DFT results

compound & space group & method & calculated band gap Eg [eV] \\
\hline
Na3AlV2O8 & P-3m1, #164 & r2SCAN meta-GGA & 3.66 \\
SrEuAu2Sb2 & P-3m1, #164 & r2SCAN+rVV10 & 0.00 \\
Ca2NiPt4Sn3 & P-4m2, #115 & HSE06 hybrid DFT & 0.00 \\
ZnAlMoO4 & Cmcm, #63 & HSE06 hybrid DFT & 2.62 \\